DFT results

When ZrO2(001) [P42/nmc]/ZrSe3(001) [P21/m] is calculated with r²SCAN+rVV10, the W_sep is 0.387 J/m², the shortest film–substrate distance is 3.18 Å and the interface dipole is 0.849 eV.
When ZnHf5B8 in No. 51 is calculated with DFT (r2SCAN), the bulk modulus B is 214 GPa.
When Al2O3(100) [C2/m]/LiRhO2(10-14) [R-3m] is calculated with r²SCAN+rVV10, the W_sep is 2.75 J/m², the shortest film–substrate distance is 1.89 Å and the interface dipole is 0.331 eV.
When Na2Se(111) [Fm-3m]/KPrS2(0001) [R-3m] is calculated with r²SCAN+rVV10, the W_sep is 0.604 J/m², the shortest film–substrate distance is 2.90 Å and the interface dipole is 2.47 eV.
When CaCN2(11-20) [R-3m] on Ga2Se3(010) [Cc] is calculated with r²SCAN+rVV10 with HSE06 band edges, the valence-band offset (CaCN2 minus Ga2Se3) is -0.734 eV and the conduction-band offset (CaCN2 minus Ga2Se3) is 2.06 eV.
When ZnS0.3125Te0.6875/Zn0.9375Mg0.0625S0.3125Se0.6875 on GaAs(001) is calculated with HSE06 with spin–orbit coupling, the conduction-band offset (Zn0.9375Mg0.0625S0.3125Se0.6875 minus ZnS0.3125Te0.6875) is -0.236 eV, the valence-band offset (ZnS0.3125Te0.6875 minus Zn0.9375Mg0.0625S0.3125Se0.6875) is 1.07 eV, the theoretical bandgap of ZnS0.3125Te0.6875 is 1.68 eV and the theoretical bandgap of Zn0.9375Mg0.0625S0.3125Se0.6875 is 2.52 eV.
We ran r²SCAN+rVV10 on RuO2(110) [P42/mnm]/CuI(110) [F-43m] (remark: this method failed a lab check: work of separation) and found that its W_sep is 0.540 J/m².
We ran DFT (r2SCAN) on Dy on BeTe(001) and found that its interfacial energy is -1.38 J/m².